Simulation summary

| Formula | Space group | Functional | L* value | a* | b* | CIE 1976 a,b chroma |
|---|---|---|---|---|---|---|
| Y$_4$SnN$_3$ | P6$_3$/mmc, No. 194 | r2SCAN | 68 | 0.00 | 7 | 7 |
| Ti$_4$Ta$_2$Ge$_5$ | Ibam, No. 72 | r2SCAN | 77 | -2 | 5 | 5 |
| Ba$_5$Au$_2$Zn$_5$ | C2/m, No. 12 | r2SCAN | 80 | 0.00 | 2 | 2 |
| PdTi$_6$S$_{12}$ | C2/m, No. 12 | r2SCAN | 69 | -1 | 9 | 9 |
| CaC12 | P6/mmm | r2SCAN+rVV10 | 70 | 19 | 39 | 43 |
| Rh$_3$GaAl$_2$ | P4/mmm, No. 123 | r2SCAN | 71 | 3 | -1 | 4 |
| Ti$_6$O | P-31c, No. 163 | r2SCAN | 80 | -1 | 1 | 1 |
| Pd$_5$InSe | P4/mmm, No. 123 | r2SCAN | 81 | 3 | 2 | 3 |